- polar orthorhombic (Pca21) ZrO2 with La on 3.12% of the cation sites and V on 3.12% of the cation sites, stress-free, one quasi-random Zr30LaVO64 cell, single domain, axis 1 the long one and 3 along the polarization as counted from fluorite: r2SCAN meta-GGA (remark: not checked against measurements) C44 77 GPa, C55 62 GPa, C66 99 GPa
- polar orthorhombic HfO₂ (space group Pca2_1) with 3.12% of the cations replaced by Ca and 3.12% by Mo, zero stress, single Hf₃₀CaMoO₆₄ SQS, single domain, axis 1 ∥ long axis, axis 3 ∥ P (fluorite reference): r2SCAN+rVV10 (remark: not checked against measurements) C44 93 GPa, C55 92 GPa, C66 134 GPa
- polar orthorhombic Hf₀.₅Zr₀.₅O₂ (space group Pca2_1) with 6.25% of the cations replaced by Sr and 12.5% by Ta, zero stress, single Hf₁₃Zr₁₃Ta₄Sr₂O₆₄ SQS, single domain, axis 1 ∥ long axis, axis 3 ∥ P (fluorite reference): DFT-LDA (remark: not checked against measurements) C44 81 GPa, C55 81 GPa, C66 114 GPa
- polar orthorhombic Hf₀.₅Zr₀.₅O₂ (space group Pca2_1) with 6.25% of the cations replaced by Sc and 6.25% by P, zero stress, single Hf₁₄Zr₁₄Sc₂P₂O₆₄ SQS, single domain, axis 1 ∥ long axis, axis 3 ∥ P (fluorite reference): r2SCAN+rVV10 (remark: not checked against measurements; linear only in small strains) C44 82 GPa, C55 70 GPa, C66 103 GPa